Relaxed structures from a DFT study of interstitial O near the interface of amorphous HfO2 on amorphous Al2O3

They can include metastable forms and reference structures, such as a clean host or a free molecule. Learned potentials proposed many of the starting structures, and made any amorphous part.

A periodic cell (Al52Hf40O159, charge -1, net moment 1 μB), relaxed in r2SCAN:
251
Lattice="11 0 0 0 11 0 0 0 23.3476" pbc="T T T"
Al 3.353 7.182 0.025
O 0.797 4.562 0.148
Hf 0.101 6.603 0.182
Hf 1.244 9.534 0.357
Hf 4.763 2.329 0.454
O 9.711 3.117 0.51
O 3.788 5.476 0.543
O 7.226 7.352 0.539
O 2.473 0.199 0.56
Hf 8.254 1.827 0.766
Hf 4.588 9.997 0.967
O 10.174 8.309 1.111
Hf 8.181 9.006 1.05
O 1.797 7.617 1.161
O 4.484 7.837 1.333
O 8.686 0.007 1.503
O 7.516 5.066 1.575
O 1.032 1.969 1.696
O 6.397 9.849 1.769
Hf 5.387 5.829 1.861
O 4.459 1.201 2.033
O 5.122 3.786 1.964
O 10.256 5.731 2.016
Hf 0.117 3.825 2.134
O 0.978 9.833 2.386
O 7.125 1.775 2.613
O 3.526 9.963 2.651
Hf 2.399 0.741 2.772
O 1.693 4.417 3.045
Hf 2.947 8.029 3.059
Hf 10.729 8.259 3.132
O 8.497 9.017 3.143
Hf 8.459 5.287 3.326
O 3.95 6.306 3.34
Hf 7.439 10.902 3.348
O 9.586 3.52 3.515
O 6.621 6.487 3.493
Hf 5.318 2.641 3.673
O 1.266 7.138 3.704
O 3.507 1.841 4.16
O 9.453 6.96 4.198
O 7.123 3.987 4.318
O 1.286 0.86 4.45
O 8.993 0.559 4.495
O 4.527 4.243 4.61
Hf 2.607 5.204 4.609
Hf 7.484 7.955 4.722
O 6.389 9.772 4.71
O 3.229 8.577 4.941
O 10.818 9.135 4.944
Hf 8.423 2.521 5.032
O 6.468 1.589 5.162
Hf 10.798 0.085 5.479
O 1.92 3.542 5.579
Hf 5.716 5.584 5.626
O 7.75 6.071 5.753
O 5.777 7.617 5.863
Hf 4.647 9.302 6.031
O 4.178 0.28 6.103
Hf 2.631 1.65 6.123
O 10.052 5.097 6.128
O 1.32 6.07 6.061
Hf 10.516 7.197 6.111
O 10.302 2.088 6.168
O 8.609 8.624 6.208
O 3.812 5.91 6.447
O 1.418 0.022 6.844
O 8.11 3.179 6.888
O 4.328 2.819 7.002
Hf 0.633 4.141 7.014
Hf 5.664 1.257 7.189
O 0.908 8.218 7.332
O 9.907 10.625 7.402
O 7.74 0.832 7.512
O 6.263 5.005 7.497
Hf 8.413 5.112 7.478
Hf 7.923 9.845 7.572
Hf 2.548 6.963 7.672
O 5.886 10.139 7.682
O 1.578 2.438 7.846
O 3.684 8.718 7.831
O 9.571 6.935 7.866
Hf 9.444 1.801 8.073
O 10.059 3.819 8.414
O 1.483 5.343 8.411
Hf 0.632 9.943 8.388
Hf 4.872 4.037 8.618
O 3.834 0.818 8.71
O 5.99 2.359 8.926
O 4.096 5.905 9.278
O 10.978 0.822 9.379
O 8.359 9.249 9.366
Hf 4.228 9.945 9.436
O 8.342 5.484 9.523
Hf 2.152 1.671 9.658
O 3.18 3.508 9.685
O 2.092 10.352 9.769
O 2.235 7.315 9.94
Hf 9.399 7.335 9.874
O 10.973 8.665 9.918
O 8.856 2.182 9.975
O 5.74 8.463 9.994
Hf 2.172 5.22 10.297
O 5.778 10.95 10.442
Hf 9.552 4.058 10.513
O 0.786 3.762 10.553
O 5.574 3.994 10.762
Hf 5.482 1.899 10.876
Hf 4.478 7.154 10.859
O 10.492 6.035 11.002
Hf 7.187 9.605 11.054
Hf 10.116 0.862 11.311
O 3.617 1.498 11.309
O 3.603 8.972 11.254
Hf 1.481 8.898 11.396
O 8.325 7.871 11.488
O 1.204 1.439 11.636
O 8.145 0.297 11.723
O 8.194 4.43 12.007
Al 6.467 4.759 12.026
O 3.176 5.934 12.01
O 6.088 6.5 11.995
O 10.12 2.733 12.107
O 10.9 10.095 12.075
Al 0.829 3.189 12.246
O 6.329 2.064 12.698
Al 2.639 1.2 12.813
Al 10.696 6.259 12.771
O 1.065 7.432 12.831
Al 7.421 7.322 12.966
O 6.76 9.083 12.978
O 0.587 4.771 13.109
O 2.04 10.395 13.198
Al 7.996 1.315 13.302
O 2.196 2.923 13.386
O 9.006 6.324 13.535
O 9.727 0.714 13.586
Al 2.697 6.556 13.647
O 4.123 0.619 13.728
O 6.536 4.61 13.812
Al 8.32 4.532 13.943
Al 0.242 10.64 13.851
O 3.443 8.168 14.029
Al 5.503 1.536 14.23
O 8.539 2.792 14.23
Al 3.447 9.989 14.317
O 6.918 0.463 14.498
O 4.321 5.876 14.488
Al 6.742 9.706 14.645
Al 1.462 3.991 14.739
O 6.686 7.271 14.723
O 0.775 1.164 14.81
Al 10.128 2.078 14.836
Al 4.831 7.541 15.034
Al 5.37 4.647 15.11
O 1.913 5.751 15.088
O 10.755 9.602 15.2
O 10.728 3.772 15.308
O 5.097 9.482 15.288
O 5.146 2.869 15.359
O 8.143 9.142 15.558
O 8.365 5.179 15.765
O 2.897 10.692 15.85
Al 8.168 7.267 15.85
O 2.179 3.049 16.1
O 9.956 7.014 16.131
O 9.445 1.145 16.167
Al 1.822 1.102 16.314
Al 9.231 10.339 16.341
Al 10.204 5.149 16.412
Al 10.997 8.405 16.494
O 4.314 7.358 16.716
Al 2.211 6.213 16.813
O 5.837 4.925 16.861
Al 4.31 10.312 16.989
O 5.265 0.75 17.118
Al 5.451 2.42 17.109
O 1.609 7.901 17.121
O 7.194 2.849 17.312
Al 7.613 4.642 17.312
O 0.678 5.47 17.36
O 0.539 0.472 17.508
Al 8.44 1.63 17.497
O 7.369 7.181 17.48
O 10.114 9.473 17.625
O 7.962 10.955 17.606
Al 2.536 3.339 17.815
Al 5.633 7.652 17.82
O 2.633 1.514 17.892
O 9.549 4.361 17.903
O 3.179 5.154 17.876
O 5.559 9.375 18.029
O 3.053 10.06 18.291
O 4.447 3.192 18.43
Al 4.901 5.01 18.428
Al 2.162 8.649 18.647
Al 6.929 10.2 18.75
O 9.089 2.075 19.048
O 1.19 3.525 19.013
Al 0.16 5.045 19.05
Al 10.846 10.532 18.982
O 7.612 5.127 19.053
O 5.325 6.602 19.184
Al 8.043 6.958 19.254
Al 2.781 0.481 19.39
O 9.765 6.838 19.479
O 0.691 9.029 19.53
Al 8.826 3.838 19.553
O 7.673 8.818 19.552
O 1.02 0.571 19.888
O 1.151 6.277 19.94
O 3.077 7.95 19.972
O 6.756 0.42 20.104
O 9.552 10.837 20.245
Al 1.126 2.297 20.285
O 5.421 4.455 20.28
O 2.869 2.02 20.386
Al 4.068 3.245 20.404
Al 0.038 7.625 20.36
Al 8.335 1.279 20.481
O 10.259 4.251 20.537
O 3.894 10.649 20.61
Al 2.714 6.339 20.771
O 7.899 3.044 20.871
Al 5.755 6.1 20.987
O 7.325 6.942 21.023
O 3.047 4.571 21.126
Al 4.051 8.892 21.167
Al 5.384 0.329 21.302
Al 7.315 8.681 21.271
O 5.158 2.269 21.448
O 5.742 9.369 21.624
Al 6.46 3.514 21.662
O 4.375 6.999 21.731
O 0.542 2.483 21.958
Al 9.689 10.635 21.982
O 0.122 8.125 22.093
O 8.591 1.003 22.267
Al 10.405 3.91 22.34
O 6.405 5.117 22.446
O 1.986 6.381 22.419
O 8.518 9.345 22.387
O 9.486 5.573 22.718
O 3.171 8.994 22.801
Al 2.553 4.592 22.899
O 0.147 10.985 22.884
O 5.259 0.434 23.074
Al 1.405 1.587 23.305
O 2.889 2.838 23.259
O 6.705 2.751 23.321
Al 7.814 5.793 23.297

A periodic cell (Al52Hf40O159, charge -1, net moment 1 μB), relaxed in r2SCAN:
251
Lattice="11 0 0 0 11 0 0 0 23.3476" pbc="T T T"
O 0.778 4.555 0.142
Hf 0.089 6.596 0.138
Hf 1.226 9.524 0.36
Hf 4.721 2.367 0.465
O 9.709 3.094 0.526
O 3.761 5.475 0.493
O 2.457 0.192 0.556
O 7.108 7.35 0.556
Hf 8.223 1.836 0.796
Hf 4.57 9.972 0.897
O 1.756 7.586 1.121
O 10.128 8.286 1.13
Hf 8.122 8.976 1.124
O 4.437 7.837 1.254
O 7.535 5.093 1.471
O 8.645 10.997 1.508
O 1.04 1.964 1.709
Hf 5.401 5.874 1.781
O 6.352 9.861 1.788
O 4.429 1.27 2.045
O 5.138 3.827 1.953
O 10.277 5.74 2.009
Hf 0.136 3.827 2.131
O 1.005 9.781 2.394
O 7.11 1.792 2.627
O 3.546 9.972 2.597
Hf 2.414 0.74 2.773
Hf 2.958 8.037 3.011
O 1.709 4.403 3.053
Hf 10.751 8.196 3.123
Hf 8.453 5.296 3.221
O 8.477 9.033 3.18
O 3.974 6.328 3.303
Hf 7.425 10.918 3.376
O 9.587 3.533 3.494
O 6.656 6.5 3.456
Hf 5.314 2.674 3.665
O 1.311 7.105 3.701
O 3.523 1.832 4.184
O 9.451 6.944 4.195
O 7.141 4.023 4.309
O 1.282 0.866 4.437
O 8.995 0.585 4.496
O 4.526 4.265 4.608
Hf 2.615 5.239 4.596
Hf 7.493 7.953 4.738
O 6.394 9.795 4.743
O 3.255 8.629 4.884
O 10.828 9.12 4.927
Hf 8.44 2.557 5.031
O 6.476 1.625 5.168
Hf 10.802 0.078 5.466
O 1.933 3.568 5.585
Hf 5.734 5.593 5.623
O 7.752 6.118 5.807
O 5.758 7.621 5.83
Hf 4.65 9.318 6.021
Hf 2.633 1.672 6.12
O 1.332 6.087 6.076
Hf 10.519 7.21 6.131
O 4.175 0.296 6.171
O 10.323 2.095 6.172
O 10.068 5.116 6.167
O 8.62 8.649 6.219
O 3.827 5.92 6.454
O 1.428 0.035 6.825
O 8.141 3.201 6.896
O 4.34 2.832 7.004
Hf 0.659 4.154 7.03
Hf 5.693 1.286 7.189
O 0.93 8.234 7.327
O 9.927 10.639 7.415
O 7.764 0.839 7.517
O 6.284 5.024 7.496
Hf 8.428 5.136 7.499
Hf 7.945 9.851 7.601
Hf 2.564 6.972 7.683
O 5.905 10.154 7.704
O 3.703 8.728 7.824
O 1.617 2.445 7.872
O 9.588 6.96 7.898
Hf 9.467 1.814 8.078
O 10.094 3.825 8.447
O 1.518 5.342 8.43
Hf 0.662 9.965 8.378
Hf 4.896 4.068 8.603
O 3.93 0.888 8.842
O 6.048 2.414 8.901
O 4.13 5.927 9.29
O 0.019 0.843 9.396
O 8.389 9.236 9.395
Hf 4.288 9.96 9.422
O 8.371 5.499 9.552
Hf 2.169 1.704 9.714
O 3.237 3.514 9.703
O 2.133 10.383 9.741
O 2.264 7.321 9.944
Hf 9.427 7.342 9.913
O 0.008 8.659 9.89
O 8.879 2.183 9.987
O 5.791 8.463 9.998
Hf 2.223 5.222 10.313
Hf 9.582 4.055 10.528
O 5.821 10.964 10.482
O 0.874 3.736 10.603
Hf 5.444 1.927 10.821
O 5.6 4.03 10.755
Hf 4.517 7.173 10.875
O 10.541 6.017 11.021
Hf 7.216 9.612 11.077
O 3.647 8.996 11.214
Hf 10.157 0.868 11.322
Hf 1.528 8.907 11.349
O 3.608 1.56 11.402
O 8.387 7.88 11.58
O 1.218 1.441 11.716
O 8.203 0.277 11.751
O 8.196 4.456 12.037
Al 6.46 4.773 12.05
O 3.217 5.938 12.024
O 10.942 10.074 12.032
O 10.145 2.759 12.094
O 6.111 6.523 12.052
Al 0.857 3.179 12.318
O 6.335 2.075 12.631
Al 10.801 6.25 12.781
O 1.125 7.463 12.779
Al 2.651 1.195 12.895
Al 7.417 7.368 13.034
O 6.716 9.114 12.977
O 0.655 4.768 13.149
O 2.092 10.378 13.173
Al 8.044 1.294 13.295
O 9.084 6.176 13.512
O 9.836 0.692 13.569
O 2.158 2.878 13.567
Al 2.763 6.633 13.654
O 4.118 0.621 13.816
O 6.5 4.573 13.836
Al 0.299 10.552 13.809
O 3.639 8.178 13.924
Al 8.28 4.437 13.978
Al 5.511 1.588 14.165
O 8.632 2.731 14.179
Al 3.512 9.945 14.284
O 6.905 0.541 14.477
O 4.325 5.886 14.528
Al 6.771 9.8 14.623
Al 1.532 4.174 14.773
O 6.843 7.343 14.791
Al 10.19 1.974 14.893
O 0.79 0.974 14.991
O 1.79 6.03 15.036
Al 4.958 7.544 15.043
O 10.974 9.411 15.113
Al 5.329 4.625 15.151
O 5.17 9.519 15.325
O 5.128 2.844 15.362
O 10.905 3.613 15.384
O 8.24 9.387 15.438
O 9.921 6.729 15.566
O 8.374 4.794 15.778
O 2.846 10.332 15.858
Al 8.373 7.706 16.095
O 9.365 1.095 16.162
Al 0.126 8.008 16.197
O 2.504 4.117 16.341
Al 10.117 4.928 16.356
Al 1.494 0.31 16.492
Al 9.526 10.215 16.485
O 4.476 7.362 16.715
O 5.79 4.868 16.914
Al 2.183 5.965 16.894
Al 4.306 10.215 16.992
Al 5.36 2.411 17.121
O 1.664 7.773 17.084
O 5.064 0.757 17.242
O 9.721 8.498 17.17
Al 7.564 4.512 17.321
O 0.455 5.6 17.336
O 7.116 2.711 17.417
Al 8.403 1.494 17.534
O 7.41 7.178 17.499
O 0.07 10.706 17.452
O 2.277 1.442 17.607
Al 2.43 3.167 17.81
Al 5.716 7.686 17.843
O 8.171 10.762 17.793
O 9.519 4.25 17.939
O 5.567 9.399 18.094
O 4.253 3.271 18.34
O 2.898 10.057 18.253
Al 4.861 5.112 18.489
O 3.148 5.641 18.502
Al 2.023 8.594 18.595
O 1.089 3.569 18.921
Al 6.977 10.115 18.855
Al 10.972 5.083 19.028
O 9.086 1.96 19.087
O 7.578 5.029 19.058
Al 10.789 10.543 19.189
Al 2.701 0.483 19.306
O 5.569 6.672 19.252
Al 7.921 6.849 19.311
O 0.494 8.95 19.452
Al 8.781 3.727 19.556
O 9.636 6.683 19.568
O 7.596 8.691 19.682
O 0.958 0.631 19.855
O 0.979 6.245 19.948
O 2.953 7.98 19.949
O 6.732 0.364 20.148
O 2.798 2.068 20.124
O 5.348 4.47 20.23
Al 1.03 2.382 20.251
Al 4.003 3.265 20.331
Al 10.902 7.575 20.377
O 9.486 10.742 20.363
Al 8.293 1.225 20.535
O 10.222 4.107 20.548
Al 2.653 6.221 20.455
O 3.817 10.665 20.556
O 7.806 2.975 20.843
Al 5.704 6.079 21.034
O 2.964 4.51 21.092
Al 3.958 8.877 21.122
Al 5.3 0.329 21.282
O 7.336 6.849 21.256
O 5.065 2.262 21.376
Al 7.217 8.616 21.397
Al 6.387 3.46 21.646
O 4.344 7.014 21.671
O 5.644 9.364 21.661
O 0.552 2.463 21.963
O 0.026 8.142 22.085
Al 9.618 10.59 22.105
O 8.57 1 22.309
O 1.949 6.363 22.312
Al 10.387 3.884 22.362
O 6.28 5.04 22.462
O 8.418 9.331 22.473
O 9.466 5.553 22.69
Al 2.516 4.61 22.842
O 3.096 8.992 22.758
O 0.111 10.974 22.922
O 5.183 0.464 23.051
Al 7.748 5.86 23.126
O 2.858 2.841 23.234
Al 1.398 1.586 23.318
O 6.667 2.693 23.287
Al 3.298 7.157 23.268

A periodic cell (Al52Hf40O159, net moment 2 μB), relaxed in r2SCAN:
251
Lattice="11 0 0 0 11 0 0 0 23.3476" pbc="T T T"
Al 3.364 7.172 0.043
O 0.808 4.543 0.141
Hf 0.11 6.589 0.192
Hf 1.264 9.522 0.374
Hf 4.773 2.308 0.463
O 9.727 3.106 0.507
O 3.796 5.462 0.545
O 7.281 7.372 0.478
O 2.491 0.187 0.57
Hf 8.264 1.828 0.781
Hf 4.605 9.986 0.991
O 10.205 8.313 1.116
Hf 8.21 9.011 1.053
O 1.817 7.608 1.163
O 4.504 7.822 1.344
O 8.711 0.01 1.499
O 7.511 5.078 1.573
O 1.043 1.96 1.693
O 6.42 9.842 1.771
Hf 5.379 5.804 1.883
O 4.476 1.178 2.039
O 5.123 3.766 1.964
O 10.255 5.715 2.003
Hf 0.124 3.813 2.138
O 0.995 9.835 2.392
O 7.135 1.77 2.615
O 3.54 9.951 2.671
Hf 2.405 0.729 2.779
O 1.699 4.416 3.04
Hf 2.951 8.021 3.078
Hf 10.732 8.271 3.148
O 8.51 9.019 3.146
Hf 8.465 5.286 3.328
O 3.952 6.297 3.353
Hf 7.445 10.897 3.357
O 9.59 3.517 3.513
O 6.625 6.487 3.491
Hf 5.322 2.63 3.681
O 1.262 7.137 3.703
O 3.509 1.835 4.159
O 9.46 6.957 4.194
O 7.126 3.984 4.313
O 8.998 0.559 4.497
O 1.286 0.858 4.451
O 4.531 4.236 4.607
Hf 2.607 5.191 4.616
Hf 7.487 7.953 4.723
O 6.395 9.771 4.715
Hf 8.426 2.522 5.031
O 3.225 8.555 4.962
O 10.823 9.138 4.955
O 6.471 1.583 5.16
Hf 10.798 0.09 5.485
O 1.91 3.535 5.575
Hf 5.721 5.582 5.62
O 7.755 6.067 5.745
O 5.777 7.613 5.862
Hf 4.647 9.298 6.04
O 4.173 0.274 6.107
Hf 2.629 1.648 6.122
O 10.054 5.099 6.131
O 1.326 6.067 6.064
Hf 10.517 7.195 6.117
O 10.303 2.091 6.172
O 8.613 8.62 6.209
O 3.818 5.884 6.463
O 1.417 0.023 6.849
O 8.11 3.18 6.885
O 4.318 2.814 6.987
Hf 0.631 4.139 7.017
Hf 5.663 1.256 7.183
O 0.909 8.212 7.337
O 9.903 10.626 7.404
O 7.736 0.831 7.51
O 6.268 5.008 7.492
Hf 8.412 5.112 7.478
Hf 7.921 9.843 7.569
Hf 2.552 6.957 7.673
O 5.883 10.139 7.684
O 1.578 2.44 7.849
O 3.682 8.715 7.839
O 9.567 6.934 7.87
Hf 9.436 1.803 8.073
O 10.054 3.821 8.417
O 1.478 5.345 8.417
Hf 0.627 9.939 8.383
Hf 4.854 4.053 8.588
O 3.84 0.83 8.728
O 5.985 2.38 8.902
O 4.081 5.913 9.273
O 10.972 0.825 9.379
O 8.351 9.251 9.366
Hf 4.223 9.949 9.44
O 8.336 5.485 9.526
Hf 2.142 1.67 9.657
O 3.181 3.504 9.69
O 2.085 10.353 9.77
Hf 9.387 7.338 9.876
O 10.965 8.665 9.916
O 8.848 2.184 9.976
O 2.227 7.314 9.959
O 5.729 8.469 9.999
Hf 2.17 5.215 10.3
O 5.774 10.962 10.441
Hf 9.543 4.061 10.51
O 0.776 3.766 10.559
O 5.567 4.009 10.743
Hf 5.449 1.916 10.835
Hf 4.464 7.159 10.857
O 10.479 6.041 11.011
Hf 7.178 9.612 11.049
Hf 10.105 0.862 11.301
O 3.598 1.496 11.315
O 3.593 8.977 11.262
Hf 1.471 8.894 11.386
O 8.313 7.88 11.493
O 1.185 1.44 11.64
O 8.14 0.295 11.728
O 8.185 4.439 12.01
Al 6.457 4.768 12.007
O 3.173 5.933 12.023
O 6.074 6.507 11.999
O 10.1 2.728 12.114
O 10.883 10.092 12.074
Al 0.809 3.189 12.246
O 6.317 2.069 12.66
Al 2.616 1.2 12.806
Al 10.684 6.265 12.776
O 1.061 7.434 12.844
Al 7.403 7.333 12.962
O 6.733 9.092 12.979
O 0.561 4.769 13.118
O 2.022 10.398 13.199
Al 7.983 1.324 13.287
O 2.174 2.922 13.393
O 8.988 6.336 13.546
O 9.705 0.709 13.601
Al 2.683 6.572 13.646
O 4.092 0.636 13.744
O 6.513 4.607 13.799
Al 0.221 10.632 13.838
Al 8.301 4.536 13.926
O 3.446 8.18 14.045
Al 5.484 1.565 14.173
O 8.519 2.795 14.235
Al 3.425 9.999 14.311
O 6.888 0.493 14.505
O 4.298 5.888 14.527
Al 6.728 9.73 14.633
Al 1.444 3.991 14.728
O 6.666 7.274 14.726
O 0.759 1.159 14.807
Al 10.109 2.078 14.828
Al 4.83 7.549 15.045
Al 5.362 4.655 15.1
O 1.89 5.751 15.083
O 10.738 9.609 15.203
O 5.133 2.865 15.348
O 10.724 3.757 15.315
O 5.089 9.536 15.31
O 8.125 9.146 15.54
O 8.347 5.176 15.759
Al 8.157 7.261 15.834
O 2.859 10.671 15.858
O 2.175 3.03 16.11
O 9.945 7.01 16.132
O 9.456 1.142 16.179
Al 1.812 1.107 16.275
Al 9.213 10.34 16.313
Al 10.184 5.138 16.401
Al 10.973 8.407 16.491
O 4.343 7.442 16.737
Al 2.16 6.222 16.796
O 5.828 4.896 16.864
Al 4.274 10.241 16.983
Al 5.426 2.493 17.102
O 1.585 7.903 17.127
O 4.983 0.841 17.266
O 7.171 2.822 17.31
Al 7.616 4.62 17.307
O 0.659 5.453 17.355
O 0.508 0.585 17.526
Al 8.442 1.633 17.499
O 7.38 7.196 17.481
O 10.085 9.485 17.616
O 7.897 10.974 17.57
Al 2.565 3.417 17.796
O 3.182 5.207 17.837
Al 5.664 7.697 17.838
O 2.733 1.497 17.874
O 9.527 4.328 17.878
O 5.59 9.43 18.043
O 3.034 10.033 18.299
O 4.409 3.244 18.426
Al 4.899 5.054 18.433
Al 2.147 8.619 18.669
Al 6.984 10.185 18.794
Al 10.819 10.516 18.949
O 9.083 2.071 19.049
O 1.227 3.528 18.985
O 7.615 5.117 19.041
Al 0.16 5.061 19.053
O 5.34 6.631 19.188
Al 8.065 6.939 19.247
Al 2.857 0.443 19.415
Al 8.834 3.836 19.549
O 9.796 6.787 19.456
O 0.673 9.033 19.534
O 7.732 8.806 19.569
O 1.055 0.606 19.738
O 1.176 6.283 19.924
O 3.078 7.952 19.994
O 6.791 0.417 20.119
O 9.591 10.862 20.245
Al 1.152 2.325 20.271
O 5.42 4.464 20.273
O 2.889 1.999 20.37
Al 4.078 3.245 20.413
Al 0.041 7.611 20.366
Al 8.354 1.295 20.5
O 10.293 4.223 20.516
O 3.924 10.629 20.625
Al 2.725 6.336 20.788
O 7.92 3.057 20.882
Al 5.775 6.095 20.994
O 7.353 6.92 21.005
O 3.039 4.556 21.121
Al 4.079 8.866 21.188
Al 5.42 0.31 21.316
Al 7.352 8.651 21.295
O 5.178 2.259 21.433
O 5.776 9.351 21.606
Al 6.473 3.507 21.673
O 4.389 6.986 21.735
O 0.56 2.458 21.938
Al 9.71 10.642 21.987
O 0.121 8.095 22.089
O 8.617 1.01 22.272
Al 10.419 3.896 22.34
O 6.421 5.111 22.442
O 1.998 6.371 22.426
O 8.551 9.353 22.383
O 9.502 5.551 22.703
O 3.196 8.984 22.812
O 0.193 10.973 22.85
Al 2.563 4.58 22.907
O 5.273 0.416 23.078
O 2.904 2.822 23.247
Al 1.423 1.574 23.308
O 6.71 2.739 23.322
Al 7.832 5.785 23.295
